Calculated properties

Cd6Te5S in I222 / PET-OMat-S (machine-learned potential) / polycrystalline shear modulus in the Voigt-Reuss-Hill approximation: 16.18 GPa / isotropic Young's modulus in the Voigt–Reuss–Hill (VRH) scheme: 42.98 GPa / maximum zone-centre vibrational frequency of the computational cell: 233.2 1/cm / mixing energy relative to CdTe and CdS in the P3121 structure: 12.62 meV per atom / Poisson's ratio from the Hill-averaged bulk and shear moduli: 0.328 / aggregate compressional wave velocity VP: 3.229 km/s
AgGa2SbSe2 in I-4m2 / PET-MAD-S 1.6 (machine-learned potential) / polycrystalline shear modulus in the Voigt-Reuss-Hill approximation: 19.37 GPa / isotropic Young's modulus in the Voigt–Reuss–Hill (VRH) scheme: 51.50 GPa / stiffness matrix element C11: 82.78 GPa / stiffness matrix element C12: 24.76 GPa / stiffness matrix element C13: 41.88 GPa / stiffness matrix element C33: 70.02 GPa
Ga5AlP2Sb4 in P3m1 / HSE06 / polycrystalline shear modulus in the Voigt-Reuss-Hill approximation: 37.94 GPa / isotropic Young's modulus in the Voigt–Reuss–Hill (VRH) scheme: 94.32 GPa / stiffness matrix element C11: 114.6 GPa / stiffness matrix element C12: 35.41 GPa / stiffness matrix element C13: 29.90 GPa / stiffness matrix element C33: 131.4 GPa
MgHfAs2 in R-3m / SevenNet-l3i5 (machine-learned potential) / polycrystalline shear modulus in the Voigt-Reuss-Hill approximation: 33.33 GPa / isotropic Young's modulus in the Voigt–Reuss–Hill (VRH) scheme: 87.44 GPa / stiffness matrix element C11: 122.6 GPa / stiffness matrix element C12: 47.40 GPa / stiffness matrix element C13: 56.02 GPa / stiffness matrix element C33: 134.9 GPa
BaNiZnBr6 in P312 / PBEsol / polycrystalline shear modulus in the Voigt-Reuss-Hill approximation: 11.42 GPa / isotropic Young's modulus in the Voigt–Reuss–Hill (VRH) scheme: 30.67 GPa / stiffness matrix element C11: 55.25 GPa / stiffness matrix element C12: 27.98 GPa / stiffness matrix element C13: 24.13 GPa / stiffness matrix element C33: 36.78 GPa
V8Au in I4/mmm / PET-OMat-S (machine-learned potential) / polycrystalline shear modulus in the Voigt-Reuss-Hill approximation: 51.83 GPa / isotropic Young's modulus in the Voigt–Reuss–Hill (VRH) scheme: 141.8 GPa / stiffness matrix element C11: 254.8 GPa / stiffness matrix element C12: 136.2 GPa / stiffness matrix element C13: 143.8 GPa / stiffness matrix element C33: 257.1 GPa
cubic barium fluoride in Fm-3m, started as C2/m / PBEsol / polycrystalline shear modulus in the Voigt-Reuss-Hill approximation: 25.96 GPa / isotropic Young's modulus in the Voigt–Reuss–Hill (VRH) scheme: 68.41 GPa / stiffness matrix element C11: 96.57 GPa / stiffness matrix element C12: 45.42 GPa / stiffness matrix element C44: 26.23 GPa [observed: shear modulus 25.5 GPa (fluorite, 298 K, Hill average, pulse superposition), Young's modulus 65.8 GPa, C11 92 GPa (single crystal, 298 K), C12 42 GPa (300 K), C44 25.68 GPa (single crystal, 298 K)]
ScY4N5 in I4/m / PET-MAD-S 1.6 (machine-learned potential) / polycrystalline shear modulus in the Voigt-Reuss-Hill approximation: 124.0 GPa / isotropic Young's modulus in the Voigt–Reuss–Hill (VRH) scheme: 292.1 GPa / stiffness matrix element C11: 318.3 GPa / stiffness matrix element C12: 69.19 GPa / stiffness matrix element C13: 67.15 GPa / stiffness matrix element C33: 315.4 GPa